First-principles data

| formula | space group | case | functional | result |
|---|---|---|---|---|
| CuMgInTe$_3$ | Cm, No. 8 | zinc substituting for copper (ZnCu), in the growth that favours it most | r²SCAN+rVV10 with HSE06 band edges | formation energy with Fermi level in mid gap 0.26 eV |
| Cu$_2$Al$_2$SeS$_3$ | C2, No. 5 | copper-on-aluminum antisite defect (CuAl) | DFT-HSE06 | transition level above valence band (0/-1) 0.39 eV; transition level below conduction band (0/-1) 2.46 eV; transition level above valence band (-1/-2) 1.30 eV; transition level below conduction band (-1/-2) 1.55 eV |